(010)-oriented In₅Au₃Sb surface (Imm2), slab thickness = 20.9 Å by WC -> vacuum work function 4.20 eV
MnAlTe4 (P2/m), sheet, 1 layer by mBEEF -> vacuum work function 5.54 eV
(110)-oriented CuScY surface (I4mm), slab thickness = 7.0 Å by PBEsol -> vacuum work function 3.11 eV
(101̄1)-oriented Cu₃Si₂ surface (R3̄m), slab thickness = 4.6 Å by vdW-DF-C09 (remark: doubtful) -> vacuum work function 4.33 eV